At the SCAN+rVV10 level, WRu3SiGe (space group I4/mmm) (remark: doubtful: it includes the strain energy of another functional's geometry) shows a ΔEf of -0.35 eV/atom. At the HSEsol level, the (110) surface of TiVAl2 (space group P4/mmm) (7.7 Å film) shows an E_vac − EF of 4.22 eV. According to PET-OMAD-S (machine-learned potential), the Ga2Al2P3As(11-20) surface (space group P3m1) (3.9 Å film) has a surface energy γ of 0.71 J m⁻². According to rVV10, V substituting for Bi in rhombohedral Bi2Se3 (space group R-3m) (1 in 14) has a ΔE_sub of 0.04 eV. At the DFT (LDA) level, In2Sb4TeSe7 (space group Pm) (remark: doubtful: it includes the strain energy of another functional's geometry) shows an excess enthalpy over a mechanical mixture of R-3m InSb2Te4 and R-3m InSb2Se4 of -2.537 meV per atom. According to DFT-HSE06, Ba substituting for Rb in Rb2TeO2F4 (space group I4/m) (1 in 8) (remark: doubtful: it includes the strain energy of another functional's geometry) has a ΔE_sub of -0.92 eV. At the HSEsol+SOC level, CaPd2GeSi (space group I4mm) shows a DOS within ~0.2 eV of EF of 0.418 states/eV per atom. According to r2SCAN+D4, CsRb3Br4F4 (space group Amm2) has a V/N of 27.6 Å³ per atom. At the DFT-HSE06 level, a neutral missing niobium atom (next to 14 Nb) in Nb-In compound Nb5In (space group P4/mmm) (24-atom cell, In-rich) (remark: doubtful: it includes the strain energy of another functional's geometry) shows a ΔEf of 4.32 eV. According to r2SCAN+rVV10, a substitutional iron impurity at the indium site (site 1 of 2) in c-indium oxide (1 in 16) has a total spin moment ms of the cell of 5 μ_B and a highest spin magnetic moment among all atomic sites of 4.109 μ_B. At the DFT (LDA) level, the (10-10) surface of tantalum rhenium silicide (TaReSi) (space group P-62m) (17.8 Å film) shows an E_vac − EF of 4.77 eV. According to optB88-vdW, a substitutional lithium impurity at the magnesium site in magnesium yttrium aluminum germanide (MgYAlGe2) (space group P3m1) (11.1% Li) has a DOS within ~0.4 eV of EF of 0.164 states/eV per atom. According to DFT-HSE06, the (001) surface of La-Au compound LaAu (space group Pnma) (11.8 Å film) (remark: doubtful: it includes the strain energy of another functional's geometry) has a surface energy γ of 1.02 J m⁻². At the DFT-r2SCAN level, a neutral magnesium interstitial in magnesium cadmium mercury telluride (MgCd4HgTe6) (space group Cm) (36-atom cell) shows a maximum change in position of a host atom of 2.765 Å. At the DFT-r2SCAN level, Hf2N2Se (space group P6_3/mmc) shows a directionally averaged hole effective mass (harmonic mean) of 0.421 mₑ. At the DFT-r2SCAN level, a substitutional antimony impurity at the tin site in Ag2ZnSnS2Te2 (space group Fmm2) (1 in 4) shows a computed energy separation between the highest filled and lowest empty states of 0.000 eV. At the DFT-r2SCAN level, Ag14MnAu (space group P-1) shows a net magnetic moment μ of 0.28 Bohr magnetons per atom. According to DFT (LDA), a substitutional niobium impurity at the titanium site in TiSnS2Se2 (space group P-3m1) (1 in 4) (remark: doubtful) has a total spin moment ms of the cell of 0.419 μ_B and a highest spin magnetic moment among all atomic sites of 0.115 μ_B. At the DFT-PBEsol level, the ordered InSe0.5S0.5(110) surface (space group Pmn2_1) (11.4 Å film) shows a VBM depth below vacuum of 5.58 eV. At the DFT-PBEsol level, the Y-Ru-Fe compound Y2RuFe3 (space group P6_3/mmc) shows a V/N of 15.6 Å³ per atom. According to DFT-HSE06, the (001) surface of LaSe2 (space group P21/c) (16.8 Å film) has an electron affinity of 3.53 eV. At the DFT-PBEsol level, hafnium titanium nitride (Hf5TiN5) (space group C2/m) shows a DOS within ~0.4 eV of EF of 0.388 states/eV per atom, a Hill-averaged shear modulus GH of 137.6 GPa, a modulus of elasticity (Hill average) of 348.7 GPa, a VRH Poisson's ratio of 0.267, a longitudinal acoustic velocity (polycrystalline average) of 5.848 km/s and a transverse acoustic velocity vT in polycrystalline form of 3.296 km/s. At the rev-vdW-DF2 level, Bi6SeS5Te3 (space group Cm) shows a ΔEf of -0.33 eV/atom. At the DFT-HSE06 level, a substitutional zirconium impurity at the calcium site in Ca-Pd-Au-Al compound Ca2Pd3AuAl4 (space group P-4m2) (1 in 8) (remark: doubtful: it includes the strain energy of another functional's geometry) shows a ΔE_sub of 0.58 eV. At the DFT-PBEsol level, a substitutional indium impurity at the gold site in barium gold germanide (BaAuGe) (space group P6_3/mmc) (1 in 8) (remark: doubtful) shows a ΔE_sub of 0.14 eV. At the DFT-r2SCAN level, HfZr9Ga6O2 (space group Amm2) (close pair) shows a DOS within ~0.4 eV of EF of 0.539 states/eV per atom and a pair binding energy (negative = bound) of -0.003 eV. According to MS1, Ti3CN2 (space group P4/nmm) has a DOS within ~0.4 eV of EF of 0.328 states/eV per atom. According to r2SCAN+rVV10, the (100) surface of radium zirconium oxide (Ra2ZrO4) (space group I4/mmm) (10.5 Å film) has a surface energy γ of 1.14 J m⁻². According to DFT-PBEsol, In substituting for Fe in LiFeMoO4Cl (space group P21/m) (1 in 4) has a DOS within ~0.4 eV of EF of 0.335 states/eV per atom, an electron spin polarization in an energy window around EF of -98.04 %, a total spin moment ms of the cell of 11 μ_B and a highest spin magnetic moment among all atomic sites of 3.258 μ_B. At the HISS+SOC level, the (100) surface of zirconium titanium oxide (Zr2TiO6) (space group P4_2/mnm) (7.1 Å film) shows a VBM depth below vacuum of 9.27 eV. According to DFT-r2SCAN, the Mg4MnSTe4(100) surface (space group I-4) (9.8 Å film) has a net magnetic moment μ of 0.50 Bohr magnetons per atom. At the r2SCAN+D3(BJ) level, a substitutional titanium impurity at the antimony site in a sheet of SbBO3 (1 in 6) shows a ΔE_sub of -3.06 eV.